1. adsorbed CH<sub>2</sub>C on Ru(10-15): rev-vdW-DF2 (remark: this method missed its lab check) energy of formation from CH<sub>4</sub>(g) and H<sub>2</sub>(g) 1.14 eV
2. CH3CCHCCH2 adsorbed on Al/Ir-terminated IrAl(110): RPBE//rev-vdW-DF2 (remark: the same calculation in rev-vdW-DF2 missed its lab check) energy of formation from CH<sub>4</sub>(g) and H<sub>2</sub>(g) 6.37 eV
3. CH<sub>3</sub>CH<sub>2</sub>CH<sub>2</sub>CH adsorbed on the ScSi (010) face terminated by scandium and silicon (c axis shortest, b axis longest): rev-vdW-DF2 (remark: this method missed its lab check; the program warned about an electronic state) energy of formation from CH<sub>4</sub>(g) and H<sub>2</sub>(g) 2.86 eV
4. Ti(CH3CH(CH3)O)3(CH3C(CH3)O) adsorbed on Si/Ti-terminated C54-TiSi2(131) (axes a < b < c): RPBE//rev-vdW-DF2 (remark: the same calculation in rev-vdW-DF2 missed its lab check) ΔE<sub>form</sub> (ref. Ti(s), CH<sub>4</sub>(g), H<sub>2</sub>O(g), H<sub>2</sub>(g)) 6.66 eV
5. O<sub>2</sub> as a molecular interstitial in an amorphous oxide with cation composition Ga:Zn = 1:5, relative to gas-phase O<sub>2</sub> with the Fermi level at the bottom of the conduction band, in the configuration beside a void that for defect charge 0 is triplet O<sub>2</sub>, one oxygen atom bonded to zinc at 2.49 Å and the other to no metal: r2SCAN (remark: a learned potential made the glass; not checked against measurements, and a related check on crystals missed; without dispersion; one site in one model) E<sub>f</sub> (q = 0) 0.10 eV, E<sub>f</sub> (q = -1) -0.17 eV, E<sub>f</sub> (q = -2) -0.36 eV
6. CCH2CH2C adsorbed on Ir(211): r2SCAN+rVV10//rev-vdW-DF2 (remark: the same calculation in rev-vdW-DF2 missed its lab check) energy of formation from CH<sub>4</sub>(g) and H<sub>2</sub>(g) 2.74 eV
7. O<sub>2</sub> as a molecular interstitial in an amorphous oxide with cation composition In:Ga = 1:5, E<sub>F</sub> = E<sub>CBM</sub>, with respect to O<sub>2</sub>(g), site bordering a void, geometry at charge 0: spin-triplet O<sub>2</sub>, both O atoms without metal bonds: DD-PBE0 (remark: a learned potential made the glass; not checked against measurements, and a related check on crystals missed; without dispersion; one site in one model) E<sub>f</sub> (q = 0) 1.20 eV
8. an O vacancy near the interface of amorphous HfO2 on monolayer WS2, 3.2 Å into the amorphous HfO2 from interface 1, at a site bonded to 3 Hf, Fermi level at the VBM of monolayer WS2, against O2 molecules: r2SCAN+rVV10 (remark: one site in one model; not checked against measurements) E<sub>f</sub> (q = +1) 4.23 eV, E<sub>f</sub> (q = 0) 6.61 eV
9. EtCp adsorbed on Si-terminated IrSi(011) (axes b < a < c): r2SCAN+rVV10//rev-vdW-DF2 (remark: the same calculation in rev-vdW-DF2 missed its lab check) energy of formation from CH<sub>4</sub>(g) and H<sub>2</sub>(g) 6.42 eV
10. N/Ti-terminated TiN(100) with adsorbed Ti(NH<sub>2</sub>)Br<sub>4</sub>: r2SCAN+rVV10//rev-vdW-DF2 (remark: the same calculation in rev-vdW-DF2 missed its lab check) ΔE<sub>form</sub> (ref. Ti(s), HBr(g), NH<sub>3</sub>(g), H<sub>2</sub>(g)) -9.93 eV
11. c-C(CH<sub>2</sub>)CCHCHCH/Pt(111): optB88-vdW//rev-vdW-DF2 (remark: the same calculation in rev-vdW-DF2 missed its lab check) energy of formation from CH<sub>4</sub>(g) and H<sub>2</sub>(g) 5.94 eV
12. AlH2(N(CH3)3) adsorbed on Al-terminated γ-TiAl(110): RPBE//rev-vdW-DF2 (remark: the same calculation in rev-vdW-DF2 missed its lab check) ΔE<sub>form</sub> (ref. Al(s), CH<sub>4</sub>(g), NH<sub>3</sub>(g), H<sub>2</sub>(g)) 2.46 eV